| Crystal | Case | Functional | Remark | Excess energy per surface area (mean of both faces, relative to the crystal) [J/m²] | Energy relative to the bulk monoclinic (P21/c) phase [meV per cation] | Magnitude of the difference between its faces' vacuum levels [eV] |
|---|---|---|---|---|---|---|
| self-supporting (110)-cut sheet of orthorhombic HfO₂ (polar space group Pmn2_1, No. 31) made up of 5 layers of cations | Miller indices based on a 3.4 × 5.1 × 3.8 Å unit cell, relaxed in-plane lattice constants, areas taken before relaxation, unpassivated | r²SCAN on r²SCAN+rVV10 geometries | not checked against measurements; the film left that phase as it relaxed, and what it became depends on the search | 1.198 | 473.8 | 0.00 |